Computed values

an O vacancy in a stack of monoclinic ZrO2(010) between TiN(001) electrodes, 9.9 Å from the electrode's outer plane at interface 2, in the monoclinic ZrO2, at a site bonded to 3 Zr, 9.2×10¹³ per cm² / r²SCAN (remark: one site in one model; not checked against measurements) / scavenging energy to move this site's O into the electrode (negative if favourable) (on an inner site of the electrode's N in its middle plane, which is pushed towards the interface or into it): 7.98 eV